First-principles data

DFT-PBE gives tetragonal BrFRb2 (P4/mbm, No. 127) (-0.5% axial strain in the [100] direction) (remark: doubtful) a directionally averaged hole effective mass (harmonic mean) of 1.120 mₑ.